At the r²SCAN level, tetragonal YPt₉Ga₂ [P4/mmm] shows a states at Fermi level with spin-orbit coupling of 0.63 per eV per atom. According to r2SCAN+rVV10, KMnZrSe3 [Cmcm] has a magnetic moment of 0.67 μB per atom. At the r²SCAN level, tetragonal Hf₂Pt₉Ga [P4/mmm] shows a resistivity times mean free path along worst axis of 32.5 ×10⁻¹⁶ Ω m². At the HSE06 level, tetragonal AgIn₃P₂Te₂ [P4̄m2] shows a calculated band gap of 0.73 eV. At the r²SCAN level, MnPd6Cu [Fm-3m] shows a reflectance (450 nm) of 63 %, a reflectance (550 nm) of 62 %, a reflectance (633 nm) of 65 % and a reflectance (650 nm) of 65 %. According to r²SCAN, triclinic Mg₂CdO₂(SO₄) [P1̄] has an electron density of states mass of 0.48 m_e, an effective density of conduction states at 300 K of 8.3e+18 per cm³, a distance to the next conduction band of 2.54 eV, a hole mass of 9.7 m_e, a hole density of states mass of 12 m_e and an effective density of valence states at 300 K of 1e+21 per cm³. According to r²SCAN, tetragonal Sr₂Au₅Zn₂ [P4/mmm] has a unscreened plasma energy of free electrons of 5.49 eV, a least unscreened plasma energy over polarisations of 4.79 eV, a lowest plasmon of 10.23 eV, a plasmonic quality −ε1/ε2 at 633 nm of 0.66, a sunlight absorbed by an opaque piece of 29 % and a daylight through a 10 nm film of 27 %. According to r²SCAN, tetragonal RhAgSn₄ [I4/mcm] has a shear modulus of 33.7 GPa, a Young's modulus of 89.2 GPa, a Poisson ratio of 0.32, a density of 8.74 g/cm³, a hydrostatic bulk modulus of 83.4 GPa and a universal anisotropy index of 0.86. At the r2SCAN+rVV10 level, C15H13FO2 [P-1] shows an electron effective mass of 18.00 electron masses. According to HSE06, triclinic EuB₂O₄Cl [P1̄] has a calculated band gap of 1.73 eV. According to r²SCAN, hexagonal Sc₃CoAl₃Ge₂ [P6̄2m] has a states at the Fermi level per eV per atom of its element (Sc 3d) of 0.48, a states at the Fermi level per eV per atom of its element (Co 3d) of 0.48, a states at the Fermi level per eV per atom of its element (Al 3p) of 0.13, a states at the Fermi level per eV per atom of its element (Ge 4s) of 0.009 and a states at the Fermi level per eV per atom of its element (Ge 4p) of 0.067. According to r2SCAN+rVV10, C26H18N6O12 [P-1] has an electron mass (at 3° from a) of 4.7 m_e and an electron mass (at 8° from the normal to the ac plane) of 29 m_e. According to r2SCAN+rVV10 shifted to the HSE06 gap, triclinic C₁₈H₂₀N₂S₂ [P1̄] has a refractive index at long wavelengths of 1.87, an electronic permittivity of 3.50, a refractive index at 589 nm of 1.94, a birefringence at long wavelengths of 0.460, a birefringence at 589 nm of 0.541 and a Abbe number of 16. At the r²SCAN level, tetragonal Ta₄BP [P4/mcc] shows an elastic constant (C11) of 462 GPa, an elastic constant (C12) of 137 GPa, an elastic constant (C13) of 169 GPa, an elastic constant (C33) of 366 GPa, an elastic constant (C44) of 139 GPa and an elastic constant (C66) of 166 GPa. According to r²SCAN, monoclinic Pd₈Sb₂S [C2/m] has a formation energy of -0.33 eV per atom. According to r²SCAN, monoclinic NaBaBS₃ [C2/m] has a r2SCAN gap without the coupling of 2.60 eV.